Simulation summary

HSE06 hybrid DFT predicts that Cs3TlIn2O6 (C2/m) (remark: doubtful: it includes the strain energy of another functional's geometry) has an energy of mixing ΔE_mix (reference states: CsTlO2 and CsInO2, both in space group R-3m) of 0.906 meV/atom.